First-principles data

According to LAK on r2SCAN geometries, an O atom (bonded to 1 In, 1 Ga and 2 Zn at 1.94 to 2.22 Å) in a-InGaZnO<sub>4</sub> at a low density of 5.53 g/cm³ (defect-free, quenched sample 1) (remark: such values missed their lab check; a learned potential made the glass) has a ¹⁷O QCC (C_Q) of -0.85 MHz.